GGA-PBEsol gives the V_{In}⁰ defect in In₂SnMoO₈ (Cmmm) (cell size N_atoms = 24) a total magnetic moment per cell of 3 Bohr magnetons and a highest spin magnetic moment among all atomic sites of 0.447 Bohr magnetons. PBEsol+U predicts that a neutral uranium-on-zinc antisite in cubic double perovskite Ba2UZnO6 (40-atom host supercell) has a total magnetic moment per cell of 4 Bohr magnetons and a highest spin magnetic moment among all atomic sites of 0.855 Bohr magnetons. r²SCAN+rVV10 predicts that Cl substituting for S (site 2 of 4) in MnSb2S4 (P-1) (1 in 16) (remark: not the ground state; doubtful: the moment doesn't fit the electron count, so bands are partly filled on this k-mesh) has a total magnetic moment per cell of 20.23 Bohr magnetons and a highest spin magnetic moment among all atomic sites of 4.449 Bohr magnetons. r²SCAN gives the V_{P}⁰ defect in pyrite-type PtP₂ (cell size N_atoms = 24) a total magnetic moment per cell of 1 Bohr magnetons and a highest spin magnetic moment among all atomic sites of 0.306 Bohr magnetons. r²SCAN gives the V_{O}⁰ defect (site 4 of 4) in K₂Cr₂O₇ (C2/c) (cell size N_atoms = 44) (remark: doubtful: the cell isn't fully relaxed) a total magnetic moment per cell of 2 Bohr magnetons and a highest spin magnetic moment among all atomic sites of 1.426 Bohr magnetons. GGA-PBEsol gives a neutral Co vacancy (next to 6 Co) in Ta4Co7Ag (R-3m) (36-atom cell) (remark: doubtful: two programs disagree under PBEsol) a total magnetic moment per cell of 3.689 Bohr magnetons. TASK predicts that the Fe_{Mo} defect in TiTaMoRh (F4̄3m) (on 1 of 8 sublattice sites) (remark: doubtful) has a total magnetic moment per cell of 1.939 Bohr magnetons and a highest spin magnetic moment among all atomic sites of 2.477 Bohr magnetons. GGA-PBEsol predicts that the Baᵢ⁰ defect in BaCrSeO₆ (C2) (cell size N_atoms = 27) has a total magnetic moment per cell of 7.999 Bohr magnetons and a highest spin magnetic moment among all atomic sites of 2.402 Bohr magnetons. r²SCAN+D3(BJ) predicts that the Bi_{Se} defect in YSeF (P6₃/mmc) (on 1 of 18 sublattice sites) has a total magnetic moment per cell of 1 Bohr magnetons and a highest spin magnetic moment among all atomic sites of 0.414 Bohr magnetons. HSE predicts that the Li_{Fe} defect in FeIn₂Se₄ (I4̄2m) (on 1 of 5 sublattice sites) has a total magnetic moment per cell of 16.42 Bohr magnetons and a highest spin magnetic moment among all atomic sites of 3.622 Bohr magnetons. r²SCAN predicts that Mn substituting for Cd (next to 4 Se) in MgCd4S3Se2 (Cm) (1 in 12) has a total magnetic moment per cell of 5 Bohr magnetons and a highest spin magnetic moment among all atomic sites of 4.411 Bohr magnetons. GGA-PBEsol gives the Pb_{In} defect (site 1 of 2) in In₂GaAl₃P₆ (P3m1) (on 1 of 6 sublattice sites) (remark: doubtful) a total magnetic moment per cell of 0.110 Bohr magnetons and a highest spin magnetic moment among all atomic sites of 0.013 Bohr magnetons. optB86b-vdW gives a neutral Y vacancy (site 1 of 2) in Y2Sc3AlN6 (C2) (48-atom cell) (remark: doubtful) a total magnetic moment per cell of 1 Bohr magnetons. r²SCAN+D3(BJ)-ATM gives the Ba_{Y} defect in orthorhombic LaYO₃ (Pnma) (25% Ba-doped) a total magnetic moment per cell of 1 Bohr magnetons and a highest spin magnetic moment among all atomic sites of 0.499 Bohr magnetons. GGA-PBEsol gives Li substituting for Zn in Zn3Si3WO12 (R3) (1 in 6) a total magnetic moment per cell of 1 Bohr magnetons and a highest spin magnetic moment among all atomic sites of 0.231 Bohr magnetons. r²SCAN predicts that the Sb_{Se} defect (site 2 of 2) in Zn₆SSe₂Te₃ (Cm) (on 1 of 4 sublattice sites) (remark: doubtful) has a total magnetic moment per cell of 0.333 Bohr magnetons and a highest spin magnetic moment among all atomic sites of 0.086 Bohr magnetons.